Calculated properties

uncovered (110) face of tantalum, surface Ta atom (bonded to 10 Ta, and to W and 2 Cl of the adsorbate; level with the adsorbate-free surface's top heavy atom) beside the adsorbed product of the step WCl4* → WCl3* + Cl* (earlier: WCl5 dissociates at its bond to Cl), coverage 0.81 per nm²
functional: PBEsol ΔSCF on r2SCAN+rVV10 geometries
remark: its lab check passed, but had no case like this; the product may have lower forms
EB(Ta 4f7/2) (EF = 0, calibrated to one experimental line): 22.08 eV
ΔBE(Ta 4f7/2) vs. the substrate peak: 0.52 eV